MoO₂I₂(ads) on Mo(110) by detailed balance with unit sticking on RPBE//rev-vdW-DF2 (remark: the same calculation in rev-vdW-DF2 missed its lab check on binding energies) → log₁₀ of the desorption rate coefficient in s⁻¹ at 200 °C -23.3, log₁₀ of the desorption rate coefficient in s⁻¹ at 300 °C -16.0, log₁₀ of the desorption rate coefficient in s⁻¹ at 400 °C -10.9
adsorbed acacH on Ru(101̄1), Hacac: acetylacetone (enol) by detailed balance with unit sticking on optB88-vdW//rev-vdW-DF2 (remark: the same calculation in rev-vdW-DF2 missed its lab check on binding energies) → log₁₀ of the desorption rate coefficient in s⁻¹ at 200 °C -2.4, log₁₀ of the desorption rate coefficient in s⁻¹ at 300 °C 1.4, log₁₀ of the desorption rate coefficient in s⁻¹ at 400 °C 4.1